Relaxed structures from a DFT study of interstitial N at the threading edge (a-type) dislocation in GaN (P63mc)

They can include metastable forms and reference structures, such as a clean host or a free molecule. Learned potentials proposed many of the starting structures, and made any amorphous part.

The defect in the dipole's cell (Ga340N341, charge +2, net moment 1 μB), relaxed in r2SCAN:
681
Lattice="27.1075 0 -0.0001 1.6682 27.6389 -0.0003 0 0 10.3674" pbc="T T T"
Ga 16.151 0.246 0.009
Ga 19.511 0.171 0
Ga 26.294 0.431 -0.001
Ga 12.726 0.472 0.01
Ga 2.579 0.595 0
Ga 5.963 0.717 0.003
Ga 9.325 0.668 0.006
Ga 17.862 2.916 0
Ga 14.524 3.028 0.002
Ga 11.115 3.248 0.002
Ga 7.656 3.462 0.001
Ga 18.022 8.402 -0.001
Ga 14.924 8.512 0.001
Ga 16.552 11.249 0.002
Ga 19.607 11.153 0.001
Ga 22.681 11.18 -0.001
Ga 21.14 13.906 0.001
Ga 18.091 13.963 0.005
Ga 15.116 14.207 0
Ga 12.146 14.455 0
Ga 19.622 16.611 0.017
Ga 16.676 16.937 0.002
Ga 13.694 17.188 0.009
Ga 10.665 17.348 0.004
Ga 7.589 17.412 -0.001
Ga 18.341 19.56 0.021
Ga 15.339 19.911 0.032
Ga 12.279 20.074 0.011
Ga 6.026 20.167 0
Ga 9.164 20.162 0.004
Ga 14.071 22.757 0.015
Ga 7.615 22.915 0.002
Ga 10.849 22.876 0.008
Ga 19.483 25.062 0.019
Ga 26.377 25.344 -0.001
Ga 15.971 25.362 0.021
Ga 2.636 25.5 0
Ga 12.607 25.534 0.011
Ga 5.974 25.614 0.001
Ga 9.285 25.629 0.005
Ga 17.176 22.671 0.087
N 18.023 8.413 1.948
N 21.152 8.39 1.946
N 14.925 8.529 1.948
N 24.285 8.46 1.944
N 27.385 8.615 1.941
N 11.899 8.735 1.94
N 3.298 8.832 1.929
N 9.07 9.136 1.892
N 6.115 9.212 1.88
N 19.612 11.181 1.941
N 22.672 11.208 1.939
N 16.569 11.28 1.943
N 25.705 11.36 1.938
N 13.574 11.484 1.94
N 1.599 11.567 1.933
N 4.539 11.845 1.917
N 10.644 11.778 1.924
N 7.604 11.93 1.915
N 18.119 14.02 1.938
N 21.133 13.96 1.933
N 24.125 14.111 1.934
N 15.138 14.233 1.941
N 27.118 14.313 1.935
N 2.995 14.538 1.931
N 12.171 14.481 1.938
N 9.136 14.637 1.932
N 6.052 14.655 1.929
N 19.647 16.742 1.934
N 22.557 16.863 1.929
N 16.687 16.964 1.939
N 25.541 17.055 1.936
N 13.714 17.21 1.949
N 1.435 17.257 1.938
N 4.496 17.386 1.937
N 7.591 17.423 1.94
N 10.677 17.366 1.944
N 18.269 19.644 1.918
N 21.047 19.788 1.872
N 23.914 19.778 1.935
N 26.91 19.967 1.939
N 2.892 20.099 1.942
N 6.025 20.17 1.946
N 9.165 20.167 1.949
N 21.619 22.119 1.924
N 24.952 22.579 1.946
N 19.512 0.127 1.97
N 16.165 0.193 1.979
N 22.878 0.211 1.964
N 12.745 0.421 1.976
N 26.285 0.389 1.96
N 2.574 0.559 1.964
N 9.333 0.64 1.976
N 5.965 0.692 1.972
N 17.864 2.886 1.965
N 21.17 2.879 1.961
N 14.532 2.992 1.969
N 24.507 2.968 1.959
N 0.78 3.123 1.959
N 11.124 3.208 1.972
N 4.196 3.306 1.966
N 7.66 3.447 1.983
N 19.537 5.615 1.956
N 22.793 5.642 1.954
N 16.282 5.67 1.96
N 26.077 5.746 1.954
N 12.985 5.811 1.965
N 2.3 5.915 1.958
N 9.581 6.086 1.975
N 5.723 6.185 1.969
N 15.338 19.928 1.966
N 12.28 20.088 1.954
N 17.394 22.507 1.972
N 14.103 22.738 1.969
N 28.219 22.741 1.95
N 4.369 22.858 1.953
N 7.615 22.904 1.957
N 10.855 22.865 1.963
N 19.501 24.982 1.994
N 22.922 25.053 1.97
N 16.016 25.278 1.982
N 26.367 25.305 1.96
N 2.63 25.47 1.959
N 12.621 25.501 1.974
N 5.971 25.591 1.963
N 9.288 25.607 1.968
N 20.712 21.104 2.244
Ga 19.514 2 2.593
Ga 16.179 2.067 2.597
Ga 22.857 2.071 2.589
Ga 26.236 2.227 2.591
Ga 12.783 2.273 2.601
Ga 2.527 2.4 2.594
Ga 9.354 2.501 2.603
Ga 5.948 2.553 2.599
Ga 17.895 4.739 2.592
Ga 21.17 4.731 2.59
Ga 14.6 4.843 2.594
Ga 24.46 4.813 2.588
Ga 0.68 4.958 2.588
Ga 4.078 5.145 2.593
Ga 11.226 5.05 2.599
Ga 7.687 5.31 2.637
Ga 16.431 7.512 2.594
Ga 19.578 7.458 2.592
Ga 22.74 7.484 2.59
Ga 13.326 7.643 2.595
Ga 25.891 7.583 2.589
Ga 1.886 7.734 2.589
Ga 4.886 7.938 2.587
Ga 10.301 7.858 2.595
Ga 18.059 10.246 2.594
Ga 21.149 10.222 2.592
Ga 24.235 10.293 2.59
Ga 15.004 10.368 2.593
Ga 27.279 10.453 2.587
Ga 12.005 10.579 2.589
Ga 3.17 10.665 2.583
Ga 9.085 10.935 2.586
Ga 6.089 10.991 2.582
Ga 19.607 12.996 2.593
Ga 22.672 13.026 2.59
Ga 16.563 13.106 2.593
Ga 25.69 13.192 2.585
Ga 13.575 13.322 2.591
Ga 1.578 13.402 2.584
Ga 4.554 13.648 2.586
Ga 10.611 13.591 2.59
Ga 7.59 13.726 2.587
Ga 18.087 15.826 2.593
Ga 21.136 15.752 2.595
Ga 24.129 15.928 2.582
Ga 15.12 16.061 2.598
Ga 27.113 16.143 2.586
Ga 12.147 16.306 2.596
Ga 3.005 16.357 2.587
Ga 6.054 16.469 2.588
Ga 9.118 16.453 2.592
Ga 19.637 18.519 2.576
Ga 22.557 18.652 2.582
Ga 16.708 18.772 2.621
Ga 25.492 18.875 2.591
Ga 13.747 19.039 2.609
Ga 1.395 19.084 2.587
Ga 4.48 19.211 2.588
Ga 7.594 19.248 2.592
Ga 10.696 19.192 2.598
Ga 23.477 21.54 2.583
Ga 15.621 21.729 2.642
Ga 26.66 21.78 2.581
Ga 2.781 21.924 2.586
Ga 12.427 21.912 2.605
Ga 6.005 21.999 2.59
Ga 9.219 21.997 2.595
Ga 21.244 24.165 2.592
Ga 17.661 24.342 2.64
Ga 24.736 24.397 2.587
Ga 14.246 24.569 2.613
Ga 28.106 24.568 2.587
Ga 4.331 24.692 2.59
Ga 7.63 24.741 2.594
Ga 10.921 24.701 2.6
Ga 19.499 26.912 2.602
Ga 22.882 26.953 2.585
Ga 16.067 27.134 2.608
Ga 26.301 27.141 2.59
Ga 2.586 27.305 2.591
Ga 12.658 27.349 2.602
Ga 5.962 27.436 2.593
Ga 9.303 27.456 2.597
Ga 7.57 8.436 2.713
Ga 18.723 21.325 2.733
N 21.17 4.743 4.547
N 24.457 4.832 4.545
N 0.67 4.979 4.546
N 16.439 7.508 4.539
N 19.58 7.458 4.539
N 22.737 7.485 4.537
N 13.342 7.631 4.535
N 25.881 7.581 4.532
N 1.862 7.722 4.526
N 10.33 7.832 4.525
N 4.845 7.91 4.514
N 7.561 8.142 4.509
N 18.055 10.236 4.535
N 21.149 10.215 4.533
N 14.995 10.35 4.534
N 24.239 10.283 4.53
N 27.284 10.435 4.527
N 3.174 10.648 4.521
N 11.994 10.558 4.53
N 9.068 10.889 4.506
N 6.1 10.953 4.497
N 19.602 12.985 4.529
N 22.68 13.012 4.526
N 16.544 13.084 4.53
N 25.706 13.169 4.525
N 13.559 13.303 4.534
N 1.589 13.386 4.526
N 4.566 13.629 4.517
N 10.594 13.567 4.523
N 7.587 13.706 4.515
N 21.139 15.73 4.518
N 18.062 15.794 4.52
N 24.152 15.893 4.517
N 15.115 16.05 4.54
N 27.116 16.133 4.529
N 3.011 16.344 4.527
N 12.139 16.289 4.535
N 9.114 16.44 4.53
N 6.056 16.458 4.526
N 19.604 18.46 4.479
N 22.549 18.585 4.494
N 25.447 18.879 4.533
N 13.764 19.029 4.55
N 1.377 19.077 4.534
N 4.474 19.206 4.535
N 7.594 19.243 4.538
N 10.702 19.184 4.543
N 26.607 21.783 4.546
N 2.761 21.931 4.545
N 6 22.005 4.547
N 19.514 2.015 4.557
N 16.177 2.086 4.561
N 22.86 2.099 4.551
N 12.782 2.301 4.564
N 26.232 2.256 4.55
N 2.524 2.428 4.556
N 9.352 2.522 4.572
N 5.949 2.574 4.569
N 17.898 4.75 4.551
N 14.605 4.859 4.554
N 11.23 5.075 4.562
N 4.07 5.169 4.556
N 7.676 5.321 4.593
N 16.745 18.776 4.554
N 18.866 21.392 4.608
N 23.311 21.569 4.55
N 15.683 21.748 4.58
N 12.448 21.917 4.562
N 9.225 22.002 4.551
N 21.257 24.177 4.551
N 17.673 24.355 4.588
N 24.715 24.416 4.553
N 14.262 24.586 4.574
N 28.093 24.585 4.55
N 4.327 24.709 4.552
N 10.929 24.716 4.562
N 7.632 24.756 4.555
N 19.496 26.923 4.571
N 22.887 26.992 4.552
N 16.067 27.158 4.571
N 26.295 27.169 4.552
N 2.582 27.331 4.554
N 12.66 27.372 4.568
N 5.962 27.458 4.559
N 9.304 27.475 4.563
Ga 16.144 0.243 5.192
Ga 19.509 0.174 5.189
Ga 22.9 0.272 5.183
Ga 26.296 0.432 5.184
Ga 12.731 0.463 5.194
Ga 2.58 0.595 5.184
Ga 5.964 0.716 5.186
Ga 9.327 0.666 5.19
Ga 17.861 2.916 5.184
Ga 21.174 2.91 5.181
Ga 14.523 3.027 5.186
Ga 24.516 3.006 5.179
Ga 0.783 3.158 5.179
Ga 11.116 3.245 5.186
Ga 4.197 3.344 5.18
Ga 7.657 3.461 5.185
Ga 19.539 5.627 5.18
Ga 16.283 5.681 5.18
Ga 22.795 5.655 5.177
Ga 12.986 5.824 5.176
Ga 26.077 5.761 5.173
Ga 2.296 5.928 5.168
Ga 9.574 6.109 5.172
Ga 5.729 6.222 5.165
Ga 18.022 8.403 5.183
Ga 21.154 8.382 5.181
Ga 24.287 8.449 5.178
Ga 14.924 8.513 5.184
Ga 27.384 8.597 5.177
Ga 11.902 8.713 5.182
Ga 3.288 8.809 5.174
Ga 9.03 9.078 5.161
Ga 6.138 9.157 5.153
Ga 19.606 11.156 5.184
Ga 22.68 11.182 5.181
Ga 16.553 11.251 5.184
Ga 25.721 11.329 5.178
Ga 1.611 11.542 5.175
Ga 13.558 11.458 5.182
Ga 10.618 11.746 5.176
Ga 4.557 11.815 5.171
Ga 7.599 11.904 5.171
Ga 21.135 13.912 5.186
Ga 18.093 13.973 5.186
Ga 24.154 14.057 5.181
Ga 15.115 14.206 5.187
Ga 27.139 14.285 5.178
Ga 3.015 14.514 5.177
Ga 12.146 14.455 5.184
Ga 6.058 14.638 5.177
Ga 9.124 14.618 5.18
Ga 19.607 16.643 5.166
Ga 22.607 16.739 5.187
Ga 16.668 16.945 5.204
Ga 25.56 17.028 5.185
Ga 1.453 17.236 5.182
Ga 13.695 17.187 5.193
Ga 10.665 17.349 5.188
Ga 4.506 17.372 5.181
Ga 7.59 17.412 5.183
Ga 18.293 19.678 5.249
Ga 23.882 19.761 5.2
Ga 15.343 19.919 5.204
Ga 26.903 19.953 5.186
Ga 2.892 20.093 5.183
Ga 12.281 20.078 5.197
Ga 6.026 20.167 5.184
Ga 9.165 20.163 5.189
Ga 24.942 22.603 5.193
Ga 14.112 22.748 5.211
Ga 28.214 22.757 5.184
Ga 4.37 22.871 5.184
Ga 7.616 22.915 5.187
Ga 10.856 22.875 5.193
Ga 19.444 25.065 5.21
Ga 22.979 25.176 5.188
Ga 16.002 25.319 5.214
Ga 26.383 25.347 5.186
Ga 2.638 25.501 5.184
Ga 12.614 25.528 5.197
Ga 5.975 25.614 5.185
Ga 9.287 25.628 5.19
Ga 21.035 19.24 5.321
Ga 17.443 22.513 5.295
Ga 21.689 22.463 5.264
N 22.885 0.225 7.147
N 26.285 0.389 7.144
N 2.574 0.558 7.147
N 17.863 2.892 7.148
N 21.171 2.883 7.145
N 24.511 2.973 7.142
N 0.781 3.123 7.143
N 19.538 5.616 7.14
N 22.794 5.642 7.138
N 16.28 5.671 7.143
N 26.079 5.747 7.138
N 12.983 5.813 7.148
N 2.301 5.915 7.141
N 18.022 8.411 7.131
N 21.153 8.387 7.13
N 14.923 8.528 7.131
N 24.287 8.456 7.128
N 27.388 8.613 7.124
N 11.899 8.738 7.124
N 3.299 8.832 7.113
N 9.07 9.138 7.076
N 6.115 9.212 7.064
N 19.61 11.171 7.124
N 22.675 11.197 7.121
N 16.564 11.271 7.125
N 25.709 11.354 7.121
N 13.575 11.488 7.125
N 1.6 11.567 7.117
N 4.54 11.845 7.1
N 10.644 11.78 7.108
N 7.604 11.931 7.099
N 21.138 13.929 7.114
N 18.108 13.99 7.118
N 24.135 14.091 7.118
N 15.143 14.244 7.129
N 27.119 14.314 7.119
N 2.996 14.539 7.114
N 12.172 14.485 7.122
N 9.137 14.638 7.116
N 6.052 14.656 7.113
N 19.63 16.63 7.081
N 22.583 16.803 7.112
N 16.71 16.997 7.143
N 25.538 17.058 7.123
N 13.718 17.217 7.133
N 1.436 17.259 7.121
N 4.497 17.387 7.121
N 7.592 17.424 7.123
N 10.679 17.366 7.128
N 21.023 19.49 7.141
N 23.879 19.785 7.12
N 15.359 19.943 7.142
N 26.9 19.968 7.124
N 2.888 20.099 7.127
N 12.289 20.086 7.14
N 6.025 20.169 7.13
N 9.168 20.166 7.134
N 24.9 22.57 7.139
N 28.203 22.737 7.136
N 4.364 22.856 7.138
N 7.614 22.903 7.142
N 10.858 22.863 7.148
N 26.363 25.302 7.144
N 2.628 25.467 7.143
N 5.97 25.59 7.147
N 19.511 0.14 7.157
N 16.16 0.211 7.161
N 12.74 0.431 7.16
N 9.332 0.641 7.16
N 5.964 0.691 7.156
N 14.529 2.998 7.153
N 11.121 3.212 7.156
N 4.196 3.306 7.15
N 7.659 3.447 7.167
N 9.58 6.088 7.159
N 5.723 6.184 7.153
N 18.393 19.708 7.175
N 21.469 22.321 7.155
N 17.411 22.516 7.201
N 14.112 22.734 7.165
N 19.49 25.029 7.178
N 22.934 25.105 7.151
N 16.01 25.301 7.176
N 12.62 25.503 7.16
N 9.288 25.606 7.152
Ga 19.901 21.071 7.722
Ga 19.513 2.007 7.776
Ga 16.176 2.074 7.779
Ga 22.861 2.079 7.774
Ga 26.236 2.227 7.775
Ga 12.781 2.278 7.782
Ga 2.527 2.399 7.777
Ga 9.353 2.501 7.785
Ga 5.948 2.553 7.783
Ga 17.895 4.742 7.775
Ga 21.17 4.733 7.773
Ga 14.599 4.846 7.777
Ga 24.462 4.815 7.772
Ga 0.681 4.957 7.772
Ga 4.078 5.145 7.777
Ga 11.225 5.052 7.783
Ga 7.685 5.311 7.82
Ga 16.43 7.512 7.778
Ga 19.578 7.457 7.776
Ga 22.741 7.483 7.774
Ga 13.324 7.643 7.779
Ga 25.893 7.582 7.773
Ga 1.887 7.733 7.773
Ga 4.887 7.938 7.771
Ga 10.301 7.859 7.779
Ga 18.057 10.242 7.777
Ga 21.15 10.217 7.775
Ga 24.239 10.288 7.774
Ga 15 10.365 7.777
Ga 27.282 10.45 7.771
Ga 12.005 10.581 7.773
Ga 3.171 10.665 7.766
Ga 9.086 10.936 7.77
Ga 6.089 10.992 7.765
Ga 19.605 12.985 7.776
Ga 22.679 13.011 7.775
Ga 16.553 13.093 7.777
Ga 25.698 13.183 7.771
Ga 13.577 13.329 7.774
Ga 1.579 13.403 7.768
Ga 4.555 13.649 7.769
Ga 10.612 13.593 7.774
Ga 7.59 13.727 7.77
Ga 21.144 15.717 7.775
Ga 18.07 15.787 7.779
Ga 24.143 15.905 7.776
Ga 15.133 16.085 7.778
Ga 27.113 16.147 7.77
Ga 12.153 16.311 7.778
Ga 3.005 16.359 7.771
Ga 6.054 16.47 7.772
Ga 9.12 16.454 7.775
Ga 19.59 18.363 7.774
Ga 22.558 18.595 7.791
Ga 16.779 18.857 7.781
Ga 25.47 18.889 7.774
Ga 1.388 19.086 7.772
Ga 13.776 19.052 7.784
Ga 4.478 19.211 7.772
Ga 7.595 19.248 7.775
Ga 10.704 19.193 7.779
Ga 23.347 21.554 7.764
Ga 15.73 21.765 7.754
Ga 26.63 21.779 7.768
Ga 2.772 21.924 7.77
Ga 12.445 21.914 7.777
Ga 6.003 21.999 7.773
Ga 9.222 21.996 7.777
Ga 21.233 24.206 7.769
Ga 17.662 24.288 7.778
Ga 24.721 24.401 7.773
Ga 14.258 24.567 7.779
Ga 28.101 24.566 7.772
Ga 4.33 24.691 7.774
Ga 7.63 24.74 7.777
Ga 10.924 24.7 7.78
Ga 19.487 26.922 7.781
Ga 22.888 26.975 7.776
Ga 16.066 27.14 7.78
Ga 26.299 27.141 7.774
Ga 2.585 27.303 7.775
Ga 12.659 27.35 7.783
Ga 5.962 27.435 7.777
Ga 9.303 27.455 7.78
Ga 7.57 8.437 7.897
N 19.513 2.015 9.742
N 16.177 2.088 9.747
N 22.86 2.097 9.736
N 12.782 2.305 9.748
N 26.232 2.255 9.734
N 2.524 2.428 9.74
N 21.17 4.743 9.731
N 17.899 4.75 9.735
N 24.458 4.831 9.729
N 14.605 4.86 9.738
N 0.67 4.978 9.73
N 11.229 5.076 9.746
N 4.069 5.169 9.74
N 16.438 7.508 9.723
N 19.58 7.458 9.723
N 22.738 7.484 9.721
N 13.341 7.631 9.719
N 25.881 7.581 9.716
N 1.861 7.723 9.71
N 10.33 7.833 9.709
N 4.844 7.91 9.698
N 7.561 8.142 9.693
N 18.054 10.235 9.719
N 21.15 10.213 9.717
N 14.994 10.348 9.718
N 24.241 10.281 9.715
N 27.283 10.436 9.712
N 3.174 10.648 9.705
N 11.994 10.559 9.713
N 9.068 10.889 9.69
N 6.099 10.953 9.681
N 19.602 12.98 9.714
N 22.684 13.006 9.711
N 16.541 13.079 9.716
N 25.702 13.173 9.712
N 13.559 13.306 9.716
N 1.588 13.386 9.709
N 4.565 13.629 9.7
N 10.594 13.568 9.707
N 7.587 13.707 9.699
N 21.144 15.715 9.703
N 18.066 15.778 9.712
N 24.134 15.906 9.712
N 15.117 16.058 9.719
N 27.112 16.134 9.712
N 3.009 16.345 9.711
N 12.14 16.291 9.719
N 9.113 16.439 9.713
N 6.055 16.458 9.71
N 19.615 18.361 9.693
N 22.525 18.603 9.711
N 16.749 18.809 9.72
N 25.444 18.88 9.715
N 13.771 19.033 9.732
N 1.376 19.077 9.718
N 4.474 19.206 9.719
N 7.594 19.243 9.721
N 10.702 19.183 9.726
N 20.037 21.144 9.681
N 23.323 21.575 9.723
N 26.607 21.786 9.73
N 2.761 21.931 9.728
N 12.443 21.913 9.741
N 6 22.005 9.73
N 9.224 22.001 9.734
N 24.71 24.42 9.738
N 28.091 24.586 9.735
N 4.326 24.709 9.736
N 10.928 24.716 9.745
N 7.631 24.755 9.739
N 22.888 26.986 9.746
N 26.294 27.168 9.736
N 2.582 27.332 9.737
N 5.962 27.458 9.742
N 9.304 27.475 9.747
N 9.352 2.523 9.755
N 5.949 2.574 9.752
N 7.675 5.322 9.777
N 15.677 21.738 9.751
N 21.259 24.2 9.759
N 17.687 24.354 9.769
N 14.26 24.587 9.755
N 19.49 26.922 9.759
N 16.069 27.174 9.752
N 12.66 27.374 9.751
Ga 20.984 19.536 10.228
Ga 21.508 22.333 10.225
Ga 5.729 6.222 10.349
Ga 9.03 9.079 10.345
Ga 6.138 9.157 10.337
Ga 24.919 22.596 10.349
Ga 22.895 0.265 10.366
Ga 21.174 2.909 10.365
Ga 24.516 3.004 10.363
Ga 0.783 3.158 10.363
Ga 4.197 3.344 10.364
Ga 19.54 5.626 10.364
Ga 16.283 5.681 10.364
Ga 22.795 5.654 10.361
Ga 12.986 5.824 10.36
Ga 26.077 5.76 10.357
Ga 2.296 5.928 10.352
Ga 9.574 6.11 10.355
Ga 21.154 8.381 10.365
Ga 24.287 8.448 10.362
Ga 27.383 8.598 10.361
Ga 11.902 8.713 10.366
Ga 3.288 8.809 10.358
Ga 25.719 11.333 10.362
Ga 1.61 11.542 10.359
Ga 13.558 11.459 10.365
Ga 10.618 11.746 10.359
Ga 4.557 11.816 10.355
Ga 7.599 11.904 10.355
Ga 24.148 14.068 10.364
Ga 27.138 14.287 10.361
Ga 3.014 14.514 10.361
Ga 6.057 14.638 10.361
Ga 9.124 14.618 10.363
Ga 22.579 16.782 10.365
Ga 25.554 17.031 10.363
Ga 1.45 17.237 10.365
Ga 4.504 17.372 10.365
Ga 23.875 19.772 10.363
Ga 26.9 19.955 10.366
Ga 2.891 20.094 10.366
Ga 28.212 22.756 10.363
Ga 4.369 22.871 10.366
Ga 22.954 25.146 10.364
